compound & space group & functional & remark & enthalpy of formation [eV per atom] \\
\hline
D019 Ir3Mo & - & DFT-HSE06 & doubtful: it includes the strain energy of another functional's geometry & -0.4 \\
MgHgZn2Se4 & I-42m & DFT (LDA) & doubtful: it includes the strain energy of another functional's geometry & -0.7 \\
Ti5Te & Cmmm & DFT-HSE06 & doubtful: it includes the strain energy of another functional's geometry & -0.2 \\
NbTiSi & No. 46 & mBEEF & - & -0.6 \\
Sn2PbGe2STe4 & P1 & DFT (LDA) & - & -0.2 \\
AuAgCa2As2 & No. 187 & DFT-r2SCAN & - & -0.9 \\
ZnLi3Ru2Zr6 & No. 107 & r2SCAN+SOC & - & -0.1 \\
AlCd2AgO4 & No. 121 & MACE-MPA-0 (machine-learned potential) & - & -1.6 \\
RuTa5 & No. 123 & BLYP & doubtful: it includes the strain energy of another functional's geometry & -0.1 \\
Cr2Mg2O7 & No. 12 & DFT-r2SCAN & - & -2.3 \\
Ni2SrP2 & No. 139 & DFT-r2SCAN & - & -0.9 \\
Pb4SSe2Te & No. 12 & PET-MAD-S 1.6 (machine-learned potential) & - & -0.6 \\
RuSeTe & P213 & DFT-PBEsol & - & -0.4 \\
K2CuSb & Cmcm & SevenNet-l3i5 (machine-learned potential) & - & -0.3 \\
VRh2Ga & I4/mmm & DFT-r2SCAN & - & -0.6 \\
Nb2TiSe6 & C2/m & DFT (LDA) & doubtful: it includes the strain energy of another functional's geometry & -1.0 \\
AlIn3S4 & Pm & DFT-PBEsol & - & -0.6 \\
GdPd4In & F-43m & SevenNet-0 (machine-learned potential) & - & -0.7 \\
Ni2Y4Si3Ge & No. 8 & DFT-r2SCAN & doubtful: it includes the strain energy of another functional's geometry & -0.9 \\
AlPt2Mg & No. 123 & DFT-HSE06 & doubtful: it includes the strain energy of another functional's geometry & -1.1 \\
Ni6PtCo2 & No. 12 & PET-OMat-S (machine-learned potential) & - & 0.0 \\
LaYPd2In4 & Amm2 & DFT-PBEsol & - & -0.7 \\
FeAlV6N2 & No. 38 & MACE-MPA-0 (machine-learned potential) & - & -0.6 \\
Hf4V3Fe3W2 & R-3m & DFT-PBEsol & - & -0.2 \\